crystal  symmetry  system  method  remark  result
AuPtBaAs2  P4/nmm  neutral Au-site vacancy, 30 atoms/cell  DFT (r2SCAN)  -  average outward movement of the atoms coordinating the defect site 0.099 angstrom; largest displacement of a host atom 0.193 angstrom
PdPtSn  P31m  neutral Pt-on-Sn antisite (next to 6 Pd and 3 Pt), 27-atom cell  DFT (r2SCAN)  -  average outward movement of the atoms coordinating the defect site 0.065 angstrom; largest displacement of a host atom 0.603 angstrom
ZrPdIn5  P4/mmm  neutral Zr-on-Pd antisite, 28-atom cell  DFT (r2SCAN)  -  average outward movement of the atoms coordinating the defect site 0.073 angstrom; largest displacement of a host atom 0.100 angstrom
ordered In0.5Ga0.5As  Pmm2  neutral In-on-As antisite defect (next to 4 Ga), 24 atoms/cell  DFT (r2SCAN)  -  average outward movement of the atoms coordinating the defect site 0.117 angstrom; largest displacement of a host atom 0.132 angstrom
Fr2HCl  R-3m  neutral Cl-site vacancy, 28 atoms/cell  DFT (r2SCAN)  -  average outward movement of the atoms coordinating the defect site 0.019 angstrom; largest displacement of a host atom 0.022 angstrom
V3MgO4F4  Pm  neutral O-site vacancy (site 3 of 4), 24 atoms/cell  DFT (r2SCAN)  -  average outward movement of the atoms coordinating the defect site 0.119 angstrom; largest displacement of a host atom 0.129 angstrom
Ti2Pt2SSe7  P3m1  neutral S-on-Se antisite (site 4 of 7), 36-atom cell  r²SCAN+D3(BJ)  -  average outward movement of the atoms coordinating the defect site -0.040 angstrom; largest displacement of a host atom 0.045 angstrom
Ba2Pd3In  R-3m  neutral Pd vacancy, 24-atom cell  DFT (r2SCAN)  -  average outward movement of the atoms coordinating the defect site 0.017 angstrom; largest displacement of a host atom 0.363 angstrom
RuNiAl12  Amm2  neutral Ru-on-Al antisite (next to 10 Al and 1 Ru), 42-atom cell  DFT (r2SCAN)  -  average outward movement of the atoms coordinating the defect site -0.100 angstrom; largest displacement of a host atom 0.531 angstrom
Mn2YbGe2  I4/mmm  neutral Ge-site vacancy, 25 atoms/cell  DFT-PBEsol  -  average outward movement of the atoms coordinating the defect site -0.087 angstrom; largest displacement of a host atom 0.097 angstrom
Cu11Sb3  Pm  neutral Cu-site vacancy (site 4 of 11), 28 atoms/cell  DFT (r2SCAN)  -  average outward movement of the atoms coordinating the defect site -0.014 angstrom; largest displacement of a host atom 0.174 angstrom
ordered In0.375Ga0.625P0.25Sb0.75  Pmm2  neutral Ga-on-Sb antisite defect (site 3 of 6), 32 atoms/cell  DFT (r2SCAN)  -  average outward movement of the atoms coordinating the defect site -0.137 angstrom; largest displacement of a host atom 0.148 angstrom
ordered PtGe0.5Sn0.5  Pmmn  neutral Pt-site vacancy, 32 atoms/cell  DFT (r2SCAN)  -  average outward movement of the atoms coordinating the defect site -0.053 angstrom; largest displacement of a host atom 0.110 angstrom
AuPt9Rh2  P4/mmm  neutral Au-on-Pt antisite defect (site 3 of 4), 24 atoms/cell  DFT (r2SCAN)  -  average outward movement of the atoms coordinating the defect site 0.016 angstrom; largest displacement of a host atom 0.047 angstrom
VCo2Ga3  P4/mmm  neutral Co-on-V antisite, 24-atom cell  DFT (r2SCAN)  doubtful: the result may have an error that comes from the set-up or the analysis  average outward movement of the atoms coordinating the defect site -0.011 angstrom
Al4CuPt3Ca2  P-4m2  neutral Al-site vacancy (site 1 of 3), 30 atoms/cell  DFT (r2SCAN)  -  average outward movement of the atoms coordinating the defect site -0.007 angstrom; largest displacement of a host atom 0.106 angstrom
Pt2AgSe3  P-3m1  neutral Se-on-Pt antisite (6-fold site), 36-atom cell  DFT (r2SCAN)  -  average outward movement of the atoms coordinating the defect site 0.142 angstrom; largest displacement of a host atom 0.143 angstrom
La2InGe  Amm2  neutral In-on-La antisite (next to 3 Ge and 4 In), 28-atom cell  DFT (r2SCAN)  -  average outward movement of the atoms coordinating the defect site 0.005 angstrom; largest displacement of a host atom 0.227 angstrom
Mg3Zn4S7  Cm  neutral Mg vacancy (site 1 of 3), 42-atom cell  DFT (r2SCAN)  -  average outward movement of the atoms coordinating the defect site -0.014 angstrom; largest displacement of a host atom 0.068 angstrom
CaZnSi  P63/mmc  neutral Zn vacancy, 54-atom cell  DFT (r2SCAN)  -  average outward movement of the atoms coordinating the defect site 0.030 angstrom; largest displacement of a host atom 0.117 angstrom
Al3Cu2Ag3  P3m1  neutral Cu-site vacancy (next to 3 Al and 9 Cu), 32 atoms/cell  DFT (r2SCAN)  -  average outward movement of the atoms coordinating the defect site -0.050 angstrom; largest displacement of a host atom 0.128 angstrom
SnGe6S3Te4  Cm  neutral Ge vacancy (3-fold site), 28-atom cell  DFT-PBEsol  -  average outward movement of the atoms coordinating the defect site 0.030 angstrom; largest displacement of a host atom 0.310 angstrom
SnSc3CN  P-3m1  neutral Sc-on-Sn antisite defect, 36 atoms/cell  DFT (r2SCAN)  -  average outward movement of the atoms coordinating the defect site 0.017 angstrom; largest displacement of a host atom 0.085 angstrom
ZnAgNi2F8  Cmmm  neutral Ag-on-Ni antisite defect, 24 atoms/cell  DFT (r2SCAN)  not the ground state  average outward movement of the atoms coordinating the defect site 0.185 angstrom; largest displacement of a host atom 0.262 angstrom